orthorhombic tridymite (silicon dioxide) in #20, +3% uniaxial strain along [010], other dimensions held by GLLB-SC => average electron effective mass 0.60 m_e [experiment: SiO2 (amorphous): electron mass 0.5 m_e (film, tunnelling effective mass, thermally grown thin oxide, Fowler-Nordheim tunnelling)]
trigonal CuLi₂Br₃ in #164 by DFT-PBEsol => average electron effective mass 0.30 m_e
hexagonal SnCoHf in #190 by DFT-PBE => total magnetic moment per atom 0.00 Bohr magnetons per atom
triclinic CoRbCs₂F₆ in #2 by PBE+U => formation energy from the elements -2.77 eV per atom